Au2 C3 N3 Sc8 (space group P-3m1) by DFT (r2SCAN) -> occupation n_2p per N atom 4.3, N 2p-band center vs. E_F (occupied states) -4.04 eV
CdPd2(PO4)2 (space group Fddd) by DFT (r2SCAN) -> occupation n_4d per Cd atom 10, occupied Cd 4d band center relative to the valence band maximum -7.71 eV, occupation n_4d per Pd atom 8.6, occupied Pd 4d band center relative to the valence band maximum -1.93 eV, occupation n_3p per P atom 1.1, occupied P 3p band center relative to the valence band maximum -6.89 eV
ScMnNiSi2 (space group I-4m2) by DFT (r2SCAN) -> occupation n_3p per Si atom 3.3, Si 3p-band center vs. E_F (occupied states) -3.83 eV
Ni1 Rh2 Ru2 (space group C2/c) by DFT (r2SCAN) -> occupation n_3d per Ni atom 8.7, Ni 3d-band center vs. E_F (occupied states) -2.12 eV, occupation n_4d per Ru atom 7.2, Ru 4d-band center vs. E_F (occupied states) -3.25 eV, occupation n_4d per Rh atom 8.2, Rh 4d-band center vs. E_F (occupied states) -3.42 eV
LaB (space group Cmcm) by r2SCAN+rVV10 -> occupation n_5d per La atom 2.1, La 5d-band center vs. E_F (occupied states) -1.66 eV, occupation n_4f per La atom 0.1, La 4f-band center vs. E_F (occupied states) -1.65 eV, occupation n_2p per B atom 2.3, B 2p-band center vs. E_F (occupied states) -3.32 eV
Ba1 Bi1 Pt1 (space group Imma) by r2SCAN+rVV10 -> occupation n_6p per Bi atom 3.9, Bi 6p-band center vs. E_F (occupied states) -1.98 eV
Ga3 Hf4 Zn1 (space group Pmm2) by DFT (r2SCAN) -> occupation n_5d per Hf atom 3.1, Hf 5d-band center vs. E_F (occupied states) -1.74 eV, occupation n_3d per Zn atom 9.9, Zn 3d-band center vs. E_F (occupied states) -7.27 eV, occupation n_4s per Ga atom 1.1, Ga 4s-band center vs. E_F (occupied states) -6.90 eV
As1 La1 O3 (space group R3m) by DFT (r2SCAN) -> occupation n_5d per La atom 1.1, occupied La 5d band center relative to the valence band maximum -2.53 eV, occupation n_4f per La atom 0.2, occupied La 4f band center relative to the valence band maximum -1.75 eV, occupation n_4s per As atom 1.3, occupied As 4s band center relative to the valence band maximum -6.41 eV
hafnium diantimonide (HfSb2) (space group P4/nmm) by DFT (r2SCAN) -> occupation n_5d per Hf atom 3.1, Hf 5d-band center vs. E_F (occupied states) -2.63 eV, occupation n_5s per Sb atom 1.6, Sb 5s-band center vs. E_F (occupied states) -9.59 eV, occupation n_5p per Sb atom 3.4, Sb 5p-band center vs. E_F (occupied states) -3.36 eV
Cs1 O8 Rh1 S2 (space group P-3) by DFT (r2SCAN) -> occupation n_5p per Cs atom 6.0, occupied Cs 5p band center relative to the valence band maximum -6.55 eV, occupation n_4d per Rh atom 7.3, occupied Rh 4d band center relative to the valence band maximum -1.95 eV, occupation n_3p per S atom 1.2, occupied S 3p band center relative to the valence band maximum -7.28 eV
As1 Ga1 La1 Rh2 (space group P4/nmm) by DFT (r2SCAN) -> occupation n_5d per La atom 2.1, La 5d-band center vs. E_F (occupied states) -2.77 eV, occupation n_4f per La atom 0.2, La 4f-band center vs. E_F (occupied states) -1.92 eV, occupation n_4d per Rh atom 8.3, Rh 4d-band center vs. E_F (occupied states) -2.74 eV
C4H4CdN6S4 (space group C2/c) by r2SCAN+rVV10 -> occupation n_1s per H atom 0.5, occupied H 1s band center relative to the valence band maximum -8.42 eV, occupation n_3p per S atom 4.2, occupied S 3p band center relative to the valence band maximum -3.25 eV
Ir1 Mg2 Y1 (space group Cmcm) by DFT (r2SCAN) -> occupation n_4d per Y atom 2.3, Y 4d-band center vs. E_F (occupied states) -2.20 eV, occupation n_5d per Ir atom 8.5, Ir 5d-band center vs. E_F (occupied states) -2.46 eV
Cu8 Sc3 Zn1 (space group R3m) by DFT (r2SCAN) -> occupation n_3d per Sc atom 2.0, Sc 3d-band center vs. E_F (occupied states) -2.16 eV, occupation n_3d per Cu atom 9.7, Cu 3d-band center vs. E_F (occupied states) -3.35 eV, occupation n_3d per Zn atom 10, Zn 3d-band center vs. E_F (occupied states) -7.41 eV
Au3 Y1 (space group Fm-3m) by DFT (r2SCAN) -> occupation n_4d per Y atom 2.2, Y 4d-band center vs. E_F (occupied states) -3.28 eV, occupation n_5d per Au atom 9.7, Au 5d-band center vs. E_F (occupied states) -4.59 eV
Ge1 Sc1 Zr1 (space group P4/nmm) by DFT (r2SCAN) -> occupation n_3d per Sc atom 1.7, Sc 3d-band center vs. E_F (occupied states) -1.72 eV, occupation n_4d per Zr atom 3.2, Zr 4d-band center vs. E_F (occupied states) -1.59 eV, occupation n_4s per Ge atom 1.4, Ge 4s-band center vs. E_F (occupied states) -8.62 eV